Computed values

Task: estimate the r2SCAN+U result for KV(CO3)2 (P-1).
Answer: hole effective mass along a direction 3° from [11̄0] 10 mₑ and hole effective mass along a direction 4° from [110] 27 mₑ